## YTiGe in #129
DFT-LDA results
DOS within ~0.2 eV of E$_{F}$: 1.053 states/eV per atom

## TaW$_{2}$N$_{3}$ in #187, (11$\bar{2}$0)-oriented surface, 8.7 Å film
r²SCAN+SOC results
DOS within ~0.2 eV of E$_{F}$: 0.429 states/eV per atom

## IrNiSi2 in Pmc21
GGA-PBE results
DOS within ~0.2 eV of E$_{F}$: 0.338 states/eV per atom

## Pd$_{2}$GeSi in #31, (100)-oriented surface, 5.2 Å film
GGA-PBEsol results
remark: doubtful
DOS within ~0.2 eV of E$_{F}$: 0.364 states/eV per atom

## NbS in #187, (11$\bar{2}$0)-oriented surface, 8.2 Å film
MS2 results
DOS within ~0.2 eV of E$_{F}$: 0.784 states/eV per atom

## hcp Ru in #194, (10$\bar{1}$0)-oriented surface, 9.4 Å film
GGA-PBE results
DOS within ~0.2 eV of E$_{F}$: 1.304 states/eV per atom

## RhCo$_{2}$, slab model of the (001) surface, about 12 Å thick ({110} on the underlying cubic axes)
WC results
DOS within ~0.2 eV of E$_{F}$: 1.476 states/eV per atom
spin polarization near E$_{F}$: -31.69 %
maximum local spin moment: 1.791 μ_B

## PbCdTe$_{2}$ in #166
BLYP results
remark: doubtful
DOS within ~0.2 eV of E$_{F}$: 0.097 states/eV per atom